First-principles data

Within PBEsol, with HSE06's band energies, tetragonal LiBe$_2$AlTe$_4$ in I$\bar{4}$, no. 82 (carriers: holes) is found to have an acoustic-phonon contribution to the hole resistivity, to the nearest 5% of 15 % and a hole density-of-states effective mass (HSE06 bands) of 0.70 m₀.
hexagonal Ga$_2$SeS in P6$_3$mc, no. 186 (carriers: holes) was studied in PBEsol, with HSE06's band energies, where its acoustic-phonon contribution to the hole resistivity, to the nearest 5% equals 10 % and its hole density-of-states effective mass (HSE06 bands) equals 0.82 m₀.